First-principles data

ZrTaMn₂ (P4/mmm) | r²SCAN | nearest neighbours (Ta–Mn) 2.64 Å | nearest neighbours (Zr–Mn) 2.75 Å
Hf₂ON₂ (C2/c) | r²SCAN | nearest neighbours (Hf–N) 2.04 Å | nearest neighbours (Hf–O) 2.07 Å
TiNb₃Ga₂C₂ (P3m1) | r²SCAN | mean Bader basin volume (Ti) 9.7 Å³ | mean Bader basin volume (Nb) 13.7 Å³ | mean Bader basin volume (Ga) 19.9 Å³ | mean Bader basin volume (C) 11.6 Å³
V2O5 (P1) | r2SCAN+rVV10 | electron mass (at 2° from [101]) 1.1 m_e | electron mass (at 14° from the normal to the ac plane) 2.1 m_e | electron mass (at 15° from [10−1]) 43 m_e
Ta5Nb2Ni6 (R-3m) | r²SCAN | elastic constant (C11) 379 GPa | elastic constant (C12) 155 GPa | elastic constant (C13) 145 GPa | elastic constant (C33) 389 GPa | elastic constant (C44) 86.3 GPa | elastic constant (C14) 2.4 GPa
Ta₂Nb (P3̄m1) | r²SCAN | mean Bader charge (Ta) -0.06 e | mean Bader charge (Nb) 0.12 e
NiPd₂ (Pnma) | r²SCAN | states at the Fermi level 0.71 per eV per atom
CrMoO4Cl (C2/m) | r2SCAN+U | mean electron mass 7.40 m_e
LaIrP (P2₁3) | r²SCAN | states at Fermi level with spin-orbit coupling 0.41 per eV per atom | cohesive energy with spin-orbit coupling 5.89 eV/atom
Li₂SrPuBr₈ (P1̄) | r2SCAN+rVV10 | site moments (Pu) 4.02 μB
Na₂WCl₆ (P2₁/c) | HSE06 | computed band gap 1.55 eV
ZrCo₂Ni₄ (I4/mmm) | r²SCAN | nearest neighbours (Co–Co) 2.31 Å | nearest neighbours (Ni–Ni) 2.37 Å | nearest neighbours (Zr–Ni) 2.61 Å
FePTe (P2₁/c) | r²SCAN | bulk modulus 130 GPa
scandium arsenate (ScAsO₄) (Cmcm) | r²SCAN | energy above hull 38 meV/atom | cohesive energy 5.48 eV/atom | density 3.99 g/cm³
MgRhSn (P4/nmm) | r²SCAN | field gradient Vzz (Mg) -0.54 ×10²¹ V/m² | field gradient's asymmetry (Mg) 0.00 | quadrupole coupling size (Mg) 2.60 MHz | highest NQR line (Mg) 0.781 MHz | field gradient Vzz (Rh) 0.04 ×10²¹ V/m² | field gradient Vzz (Sn) -8.81 ×10²¹ V/m²
TiAgAl₂ (P4/mmm) | r²SCAN | field gradient Vzz (Al) 2.34 ×10²¹ V/m² | field gradient's asymmetry (Al) 0.01 | quadrupole coupling size (Al) 8.29 MHz | highest NQR line (Al) 2.49 MHz
Sr₃Au₄In₂ (C2/m) | r²SCAN (remark: metallic, and in good metals electrons carry most of the heat) | bulk over shear modulus 3.52 | longitudinal sound speed 2.86 km/s | transverse sound speed 1.30 km/s | mean sound speed 1.46 km/s | Debye temperature 146 K | minimum lattice thermal conductivity 0.34 W/(m K)
Sc₃CoGe₃ (C2/m) | r²SCAN | electrons per atom (filled shells, Ge 4p) 3.2 | band centre from the Fermi level (filled shells, Ge 4p) -3.06 eV
AgIr3O9 (P21/m) | r²SCAN | states at the Fermi level per eV per atom of its element (Ag 4d) 0.52 | states at the Fermi level per eV per atom of its element (Ir 5d) 0.98 | states at the Fermi level per eV per atom of its element (O 2p) 0.40
FrW₂O₆ (I4₁/amd) | HSE06 | sizes of the largest moments within atomic spheres (W) 0.23 μB
LiFeF₄ (C2/c) | r2SCAN+U | computed least direct gap 3.97 eV
BaGa₂SiS₆ (P1) | r²SCAN | mean Bader charge (Ba) 1.60 e | mean Bader charge (Ga) 1.31 e | mean Bader charge (Si) 2.70 e | mean Bader charge (S) -1.15 e
La₂IrPtZn (P4/nmm) | r²SCAN | electrons per atom (filled shells, La 5d) 2.1 | band centre from the Fermi level (filled shells, La 5d) -2.54 eV | electrons per atom (filled shells, La 4f) 0.2 | band centre from the Fermi level (filled shells, La 4f) -2.05 eV | electrons per atom (filled shells, Ir 5d) 8.1 | band centre from the Fermi level (filled shells, Ir 5d) -2.31 eV
FeF₂·2H₂O (C2/m) | r2SCAN+U+rVV10 | nearest neighbours (O–H) 0.98 Å | nearest neighbours (H–F) 1.72 Å | nearest neighbours (Fe–F) 2.06 Å